PBEsol predicts that CsMnBiCl6 (P312) has a magnetic moment of 0.6 μB/atom.

PBEsol gives orthorhombic MnZn4Ga8 (#71) a magnetic moment of 0.1 μB/atom.